Simulation summary

According to rev-vdW-DF2, Sc(Me-amd)Cp2 adsorbed on Al/Sc-terminated Al3Sc(111) precovered with 10.3 Sc per nm² (2.03 nm² cell, Me-amd: N,N'-dimethylacetamidinate) (remark: this method missed its lab check on clean surfaces; the program warned about an electronic state; an adsorbate's ring lies on the surface, and has nearly left its metal; an adsorbed state may be short-lived; it may split as it lands) has an adsorption energy (negative if bound) of -4.18 eV.
At the HSE06 on r2SCAN geometries level, an O atom (bonded to 1 In and 2 Ga; 3.09 Å from the defect) at an O vacancy holding one H (charge -1; as H on metal; the missing O was bonded to 4 In; nearest metals In at 1.7 Å, In at 2.3 Å, In at 2.4 Å, In at 2.7 Å and In at 3.2 Å) in amorphous ternary oxide containing indium and gallium in a mole ratio of 3 to 1 (remark: such values missed their lab check; a learned potential made the glass; it may ionize in a larger cell; metals trap two of the electrons, and in HSE06 such forms are almost never as stable as charge +1) shows a quadrupole coupling C_Q of ¹⁷O of 5.21 MHz.
According to ωB97M-V/C-PCM//B3LYP-D4, the aqueous cleavage of the Si-O bond of Si(OSiH3)(OH)2-OSiH3 (a cluster model of SiO2) by acid hydrolysis with H3O⁺ (6 further explicit waters, etchant at 1 mol/L, associative path) (remark: this method missed its lab check; probably too high, as the hydronium must stay beside the bond) has a Gibbs energy of the reactant complex relative to the separated reactants (25 °C) of 24.1 kJ/mol, a Gibbs energy of the first intermediate relative to the separated reactants (adduct, 25 °C) of 84.9 kJ/mol, a Gibbs energy of the second transition state relative to the separated reactants (H transfer, 25 °C) of 88.7 kJ/mol, a Gibbs energy of the second intermediate relative to the separated reactants (adduct, 25 °C) of 81.6 kJ/mol and a Gibbs energy of the product complex relative to the separated reactants (25 °C) of 46.6 kJ/mol.
According to rev-vdW-DF2, the band of the Si-O stretch of O bonded to Hf and Si (mixed with the antisymmetric Hf-O stretch of O bonded to Hf and Si; the lower in wavenumber of 2 such; one mode per cell) at the reacting site before the step (O)2HfCl2* + H2O → (O)2HfCl(OH)* + HCl (earlier: HfCl4 binds at O-H and loses Cl as HCl, then the grafted group loses Cl as HCl to another O-H) on amorphous SiO$_2$ slab bearing 4.1 OH per square nanometer of surface (1.5 nm² cell) (remark: not checked against measurements; one small patch, and a learned potential made the glass) has an infrared intensity (per cell, field normal to the surface) of 18 km/mol.
At the HSE06 level, a pair made of Hf substituting for Al and Zr substituting for Al in α-aluminium oxide (charge +1, spin 1/2, about C3 symmetry, nucleus: O with 3 Al at 1.84 to 1.99 Å and 1 Zr at 2.02 Å, 2.02 Å from the atom with the most spin, mean of 3 alike) shows a principal ¹⁷O hyperfine value (smallest in size) of -0.09 MHz, a principal ¹⁷O hyperfine value (middle in size) of 0.16 MHz, a principal ¹⁷O hyperfine value (largest in size) of -7.25 MHz and a core-polarization part of the isotropic ¹⁷O hyperfine coupling of 1.10 MHz.
According to LAK on r2SCAN geometries, an O atom (bonded to 2 In and 1 Ga; 2.96 Å from the defect) at an O vacancy holding two H (charge 0; as two H on metals; the missing O was bonded to 2 In and 1 Ga; nearest metals In at 1.8 Å, In at 2.1 Å, Ga at 2.9 Å, In at 3.2 Å and In at 3.5 Å) in amorphous InGaZnO_x (In/Ga/Zn molar ratio 10/1/1) (remark: such values missed their lab check; a learned potential made the glass) has a quadrupole coupling C_Q of ¹⁷O of 4.90 MHz.
According to HSE06 on r2SCAN geometries, an O atom (bonded to 3 In; to 3 In and 1 Ga without the defect; 2.78 Å from the defect) at an O vacancy (charge +2; the missing O was bonded to 1 In and 2 Ga; nearest metals Ga at 1.9 Å, In at 2.0 Å, Ga at 2.2 Å, In at 2.9 Å and Ga at 3.6 Å) in amorphous InGaZnO_x (In/Ga/Zn molar ratio 2/3/1) (remark: such values missed their lab check; a learned potential made the glass; includes a lasting rearrangement of the glass) has a quadrupole coupling C_Q of ¹⁷O of 3.77 MHz.
According to RPBE//r2SCAN+rVV10, the reaction NH3(g) + CH3* → NH2* + CH4(g) (exchange with a surface group; the molecule's H atom bonds to the surface group's C atom, and the rest of the molecule stays on the surface) at a surface Ga atom on −3.0% in-plane-strained GaN(0001) surface covered with H apart from the reacting site (H on three top atoms in four, a neighbouring Ga bears H, 0.99 nm² cell) (remark: not checked against measurements; includes a rearrangement after desorption) has a desorption energy of the gaseous product of -0.74 eV.